DFT results

r2SCAN gives monoclinic ordered In0.5Ga0.25Al0.25P (Cm, #8) a low-frequency dielectric constant of 12.
PBEsol predicts that monoclinic Sr6SbAs2Br3 (C2/m, #12) (remark: doubtful) has a low-frequency dielectric constant of 14.
PBEsol predicts that BaCuBiSe3 (P21/m) (remark: doubtful) has a low-frequency dielectric constant of 27.
PBEsol predicts that Tl2SnZn2Te4 (C2/m) (remark: doubtful) has a low-frequency dielectric constant of 40.